HSE06 gives Cd on Ge's site in diamond-cubic Ge (Fd-3m) (at the measured lattice, charge -1, spin 1/2, about Cs symmetry, nucleus: Ge with 4 Ge at 2.44 to 2.46 Å, 6.25 Å from the atom with the most spin, mean of 2 alike) (remark: probably depends on the cell's size; sensitive to the k-mesh; the isotropic part lacks core polarization) a ⁷³Ge Fermi contact hyperfine interaction of -3.21 MHz and a ⁷³Ge anisotropic hf coupling A_aniso (A∥ = A_iso + 2A_aniso) of -1.86 MHz.